Computed values

Calculations on Ti2CF2 MXene with PBEsol+Gutzwiller yield a quasiparticle mass renormalisation m*/m_DFT within the Gutzwiller approximation (GA) of 1.09, an electronic specific heat coefficient per formula unit (Gutzwiller approximation) of 5.5 mJ/(mol K²) and a single-component local moment m_rms of the most magnetic site within the Gutzwiller approximation (GA) of 1.46 Bohr magnetons.